| formula | functional | W-O bond length in the first product (bond formed by the reaction) [Å] | BO_Mayer(W–O) of the new bond in product 1 | W Hirshfeld charge (first product) [e] | length of the newly formed H–Cl bond in the second product [Å] | Mayer bond index for the H-Cl bond formed in the second product |
|---|---|---|---|---|---|---|
| the gas-phase protolysis WO(OH)Cl3 + H2O → WO(OH)2Cl2 + HCl | ωB97X-D3(BJ) | 1.87 | 1.20 | 0.79 | 1.28 | 0.99 |